Simulation summary

bare Cu(111), 1-hexene adsorbed, 0.88 nm² cell; optB88-vdW//r²SCAN+rVV10 (remark: not checked against measurements); molecular adsorption energy (negative if bound): -0.75 eV
amorphous oxide of In and Ga in the atomic ratio 1:5, Ga atom (neighbours O at 1.85, 1.89, 1.92, 1.97 and 2.11 Å; nearest metal Ga at 2.91 Å; 4.99 Å from the defect) at an O vacancy (charge +1; the missing O was bonded to 1 In and 3 Ga; nearest metals Ga at 1.9 Å, Ga at 2.2 Å, Ga at 2.3 Å, In at 2.5 Å and Ga at 3.4 Å); HSE06 on r²SCAN geometries (remark: a learned potential made the glass; this form is never the stable one in HSE06); s-channel spin population in the atom's projector augmented-wave sphere: 0.005 electrons; p-projected spin density integrated over the atomic PAW sphere: 0.004 electrons; nd↑ − nd↓ in the atom's PAW sphere: 0.001 electrons
[Cu(H2O)4]⁺(aq) + C2H3N4⁻(aq) ⇌ [Cu(C2H4N4)(OH)](aq) + 3 H2O, ligand, in any protonation state: 3-amino-1,2,4-triazole; PBE0-D3(BJ)/SMD//B3LYP-D4 with 12 explicit outer waters (remark: the same calculation in ωB97M-V/SMD missed its lab check; the method's mean absolute error on like measurements is 2.2 log units); log K for binding at 25 °C: 10.9
amorphous HfO2 between Pt(111) electrodes, O atom (bonded to 3 Hf at 2.04 to 2.16 Å; 4.8 Å into the amorphous HfO2 from the electrode's outer plane) in a stack; r²SCAN ΔSCF (remark: atoms' shifts narrowly missed their lab check; one small model of the interface; the stack has a lower, rebuilt form; the oxide's binding energies are probably too high); binding energy of the oxygen 1s core level from the Fermi energy, calibrated using one experimental line: 529.91 eV
pair of bare Cu(111) and, as its reference, amorphous Al2O3 with 7.2 OH/nm², initial uptake of isopropoxodimethylaluminium after the inhibitor bis(dimethylamino)dimethylsilane (100 Pa; a full layer wherever it stays), P_prec = 10 Pa; transition-state theory on r²SCAN+rVV10 (no better than guessing on published processes) (remark: this method missed its lab check on sticking probabilities; first steps on ideal surfaces, not a film's selectivity; one patch of a glass that a learned potential made; the slab has a lower form; this approach missed its lab check on selectivity); orders of magnitude by which uptake on Cu(111) is faster than on Al2O3 at 150 °C: 0.0
gaseous Si(CF3)4, name: tetrakis(trifluoromethyl)silane; B2GP-PLYP-D3(BJ)//ωB97X-D3(BJ) (remark: not checked against measurements; the ion is at best metastable); adiabatic ionization energy: 11.70 eV
the reaction acac* + N2H4* → Hacac* + NH2NH* on Rh(111), Hacac: acetylacetone (enol), acac: acetylacetonate; optB88-vdW//rev-vdW-DF2 (remark: not checked against measurements); reaction energy for separately adsorbed reactants and products: -0.24 eV
WOI3 on Si-terminated tetragonal WSi2(112); rev-vdW-DF2 (remark: the surface itself rearranges; some starts fell apart, so it may be short-lived); adsorption zero-point energy difference, adsorbed minus free state: 0.03 eV; net atoms-in-molecules (AIM) charge of the adsorbate: -1.66 e; Δφ on adsorption at 1.24 nm² per adsorbate: 0.43 eV; largest harmonic frequency of the adsorbed species: 656 cm⁻¹
Si0.5Ge0.5(100)-(2×1), with one Cl on each dimer atom, etch step Cl2(g) → Cl (near the surface, with no covalent bond to it) + Cl (on a further Si), with none of the surface's bonds parted (the first reaction of Cl2 near the Si-Si back bond of (*Si)SiCl3; once the site has reacted with 2 Cl2), 1.22 nm² cell; r²SCAN+rVV10 (remark: includes the strain of a crowded layer; one random arrangement of the alloy); Cl···Cl separation in the transition state, a bond that is broken: 2.44 angstrom; lower bound on ν‡, the imaginary frequency at the saddle point: 184 cm⁻¹
bare Pt(111) slab, (1-ethyl-1,4-cyclohexadiene)(ethylbenzene)ruthenium adsorbed, simulation cell cross-section 1.07 nm²; transition-state theory on r²SCAN+rVV10 (remark: crowded by its periodic images; its electronic state is in doubt; the adsorbed molecule has a nearly broken bond); Arrhenius parameter Ea of molecular desorption at 250 °C: 3.63 eV; base-10 logarithm of the Arrhenius A factor for non-dissociative desorption in s⁻¹ at 250 °C: 20.4; log10 of the rate coefficient for molecular desorption in s⁻¹ at 150 °C: -22.9; log10 of the rate coefficient for molecular desorption in s⁻¹ at 250 °C: -14.6; log10 of the rate coefficient for molecular desorption in s⁻¹ at 350 °C: -9.0; log10 of the rate coefficient for molecular desorption in s⁻¹ at 450 °C: -5.0
NH3 adsorbed on bare zinc-blende ZnS(110), adsorbed as the whole molecule, 0.82 per square nanometre; r²SCAN+rVV10; min. d(N–Zn), adsorbate N to surface Zn: 2.07 angstrom; length of the shortest N-H···S H-bond, measured from the adsorbate H atom to the acceptor: 2.64 angstrom; largest change in N–H bond distance upon adsorption: 0.007 angstrom
Al in Fm-3m, interstitial F, in the lowest form on its migration path; r2SCAN (remark: the same calculation in PBEsol missed its lab check); relaxation volume ΔV_rel: 13.6 Å^3
aqueous cleavage of the Si-O bond of SiF3-OSi(OH)3 (a cluster model of SiO2) by water (helped by NH4⁺), associative attack at 1 molar etchant, with 3 more water molecules included explicitly; LC-ωPBE-D3(BJ)/SMD//B3LYP-D4 (remark: this method missed its lab check); activation free energy at 25 °C (largest rise from the reactants or any earlier minimum): 43.2 kJ mol⁻¹; log₁₀(k_TST/s⁻¹) per bond (25 °C, [etchant] = 1 M): 5.2
short-circuited SrIrO3/PbTiO3/SrIrO3 (001) capacitor with a tetragonal P4mm film and SrO-terminated electrodes, 17 cation planes thick, ending in TiO2, cubic perovskite SrIrO3 strained to fit the film, abrupt single-domain model, planes counted from the interface that the polarization points away from; r²SCAN+rVV10 (remark: not checked against measurements); mean net Bader charge on the cations of cation layer 1: 2.31 e; mean net Bader charge on the cations of cation layer 2: 1.44 e; mean net Bader charge on the cations of cation layer 3: 2.32 e; mean net Bader charge on the cations of cation layer 4: 1.44 e; mean net Bader charge on the cations of cation layer 5: 2.32 e; mean net Bader charge on the cations of cation layer 6: 1.44 e
aqueous conversion of [CuI(H2O)3] (distorted tetrahedral, singlet) to [CuI(H2O)] (linear, singlet), water in the balanced reaction taken as liquid; PBE0-D3(BJ)/SMD//B3LYP-D4 with no outer waters (remark: not checked against measurements); Gibbs energy change under standard-state conditions at 25 °C: -12.6 kJ mol⁻¹
gas-phase dissociation Ge(OH)(hfac) → Ge(hfac) + OH, hfac: hexafluoroacetylacetonato; r²SCAN-D4//ωB97X-D3(BJ) (remark: not checked against measurements); dissociation energy at 0 K: 3.72 eV
monoclinic IGZO in P2/m, aluminum-hydrogen pair (Al(Ga)–H(i)), Ga and Zn ordered in rows, charge +1, C1 but nearly Cs symmetry, local vibrational mode: the highest of 4, mainly a stretch of O-H; r2SCAN; vibrational frequency in the harmonic approximation: 3664 cm⁻¹; harmonic wavenumber with deuterium substituted for the hydrogen atom of the defect: 2660 cm⁻¹; harmonic vibrational frequency with ¹⁸O substituted for ¹⁶O at an O site 0.97 Å from the defect H atom: 3654 cm⁻¹
PSG with a 1:8 P:Si atomic ratio (modeled as Si32P4O74), reaction P=O + HF → P(F)-OH of one molecule with one P=O bond, 3-bond average, typical sites; r²SCAN+rVV10 (remark: this method missed its lab check on reaction energies; the glass is a bond-switching model); energy of reaction from the separated gas molecule and glass, negative when energetically favored: -0.03 eV
WCl5 + SiH2I2 → WCl4I + SiH2ClI (gas-phase ligand exchange); ωB97X-D3(BJ); ΔS‡(298 K, 1 bar) relative to separated reactants on the doublet surface: -184.7 J/(mol K); change in zero-point energy on going from the free reactants to the doublet transition state: 3.5 kJ mol⁻¹
(101) surface of α-cristobalite SiO2 with a single-silanol density of 4.9 nm⁻², ordered monolayer of the silanetriol C2H8O3Si (O-H* + R-Si(OH)3 → O-Si(OH)2R* + H2O, R = ethyl), 1-molecule cell, 2.45 molecules/nm²; optB88-vdW on rev-vdW-DF2 geometries (remark: not checked against measurements; the silanes aren't cross-linked); energy of reaction per attached molecule starting from the unfunctionalised substrate and the gas (negative if downhill): -1.10 eV
pristine (100) surface of TiN, reaction [C6H5N]H* + TiCl4 → [C6H5N]TiCl3* + HCl at a full inhibitor layer of aniline (bound by aniline → C6H6N* + ½ H2; 4.5 per nm²), less one molecule per cell,, simulation cell cross-section 1.78 nm²; r²SCAN+rVV10 (remark: not checked against measurements; a lower path may exist; the top may be a constrained point on the way into the layer); TS energy relative to separated reactants: -0.15 eV
the aqueous cleavage of the Si-N bond of Si(SiH3)(NH2)2-NHSiH3 (a cluster model of silicon-rich nitride) by HF, 3 further explicit waters, etchant at 1 mol/L, a second alternative to the lowest path found, associative path; ωB97M-V/SMD//B3LYP-D4 (remark: this method missed its lab check; ωB97M-V's Si-N barriers are far below those from measured etch rates); activation free energy at 25 °C (largest rise from the reactants or any earlier minimum): 78.0 kJ mol⁻¹
amorphous 1:2:1 indium-gallium-zinc oxide, O atom (bonded to 2 Ga and 1 Zn; 3.64 Å from the defect) at interstitial H (charge -1; as H on metal; nearest metals Zn at 1.5 Å, Ga at 2.1 Å, In at 3.3 Å, Zn at 3.4 Å and Ga at 3.5 Å); LAK on r²SCAN geometries (remark: such values missed their lab check; a learned potential made the glass; usually not the lowest form at this charge; includes a lasting rearrangement of the glass); ¹⁷O QCC (C_Q): 5.41 MHz
an isolated pair of neutral Sb and Tl atoms, lowest electronic state found, relative to the separate atoms; scalar-relativistic ωB97M-V (remark: not checked against measurements; lacks spin-orbit coupling, which matters here); interaction energy at a separation of 1.2 Å: 146.0 eV; interaction energy at a separation of 1.3 Å: 94.22 eV; interaction energy at a separation of 1.4 Å: 61.19 eV; interaction energy at a separation of 1.5 Å: 39.85 eV; interaction energy at a separation of 1.6 Å: 25.91 eV; interaction energy at a separation of 1.8 Å: 10.60 eV
Al3Sc in Pm-3m, free-standing 0.24 nm thick (111) film, 1 atomic layer, 300 K, current along [10-1]; RPBE on rescaled r²SCAN geometries (remark: not checked against measurements); G_ball/W (ΔEF = -0.2 eV): 3.80 G₀/nm; G_ball/W (ΔEF = -0.1 eV): 3.17 G₀/nm; G_ball/W (ΔEF = +0.1 eV): 1.67 G₀/nm; G_ball/W (ΔEF = +0.2 eV): 1.64 G₀/nm
CH2CHCCH adsorbed on the Si-terminated (10-11) surface of hexagonal MoSi2; rev-vdW-DF2; minimum bond length from adsorbed-species carbon to surface silicon: 1.88 angstrom; minimum bond length from adsorbed-species carbon to surface molybdenum: 2.30 angstrom; carbon–hydrogen bond length in the adsorbate: 1.10 angstrom; max. C-C bond length (adsorbate): 1.52 angstrom
hydroxylated monoclinic HfO2(-111), with 2.3 terminal OH and 2.3 bridging OH per nm², after replacing 1.5 OH per nm² by Br, reaction OH(surface) + HBr(g) → Br(surface) + H2O(g), 1.31 nm^2 surface supercell; RPBE//r²SCAN+rVV10 (remark: not checked against measurements); mean differential reaction energy over the range from zero to this coverage: -0.40 eV; average reaction energy from 0.8 per nm² to this coverage: -0.49 eV
the gas-phase abstraction WOCl4 + SiH3 → WOCl3 + SiH3Cl; CCSD(T)//ωB97X-D3(BJ) (remark: the same calculation in ωB97M-V missed its lab check on transition metals' reaction enthalpies; strong spin-orbit coupling is left out); ΔHr(T = 298 K): -168.4 kJ mol⁻¹
the gas-phase dissociative electron attachment e⁻ + GeMe(NH2)3 → GeMe(NH2)2⁻ + NH2; ωB97M-V//ωB97X-D3(BJ) (remark: not checked against measurements); Eth (thermochemical, 0 K): 2.35 eV
a free-standing (011) film of 12 cation layers cut from polar orthorhombic (Pca21) ZrO2, polar axis c, with 3 H2O taken up on each face and 1 × (H⁺ taken off on the positive face and H⁺ added on the negative face) per 38 Å² cell; r²SCAN on r²SCAN+rVV10 geometries (remark: not checked against measurements; rough, as the bare film leaves this phase); H2O adsorption energy per cell relative to the bare film (negative = favorable): -7.112 eV
cubic diamond (carbon), nitrogen–vacancy centre (NC–VC), charge +1, atom: C with 1 N at 1.48 Å and 3 C at 1.53 to 1.55 Å, 1.5 Å from the defect; r²SCAN ΔSCF (remark: such values missed their lab check); EB(C 1s) − EB(C 1s, perfect crystal): 1.30 eV; initial-state component of the carbon 1s XPS chemical shift, referenced to the defect-free host: 1.28 eV; final-state relaxation contribution to the C 1s BE shift from the perfect-lattice value: 0.02 eV
rhombohedral nickel carbide, relaxed using the r2SCAN functional; r²SCAN + Boltzmann transport with a constant mean free path (remark: not checked against measurements); [ρ(B) − ρ(0)]/ρ(0) (orbital, B ⊥ J, mean of three axes, Bλ = 100 T nm): 1.2 %; [ρ(B) − ρ(0)]/ρ(0) (orbital, B ⊥ J, mean of three axes, Bλ = 1000 T nm): 29 %; relative resistivity change from orbital motion in a longitudinal magnetic field, averaged over three axes at Bℓ = 100 T nm: 0.59 %; relative resistivity change from orbital motion in a longitudinal magnetic field, averaged over three axes at Bℓ = 1000 T nm: 12 %